Calculated properties

Al(CH<sub>3</sub>)<sub>3</sub>Cl/Cu(111) adsorption system | rev-vdW-DF2 | d<sub>min</sub>(Cl–Cu), adsorbate Cl to surface Cu: 2.43 Å | max. Al-C bond length (adsorbate): 2.00 Å | Al–Cl bond distance in the adsorbate: 2.51 Å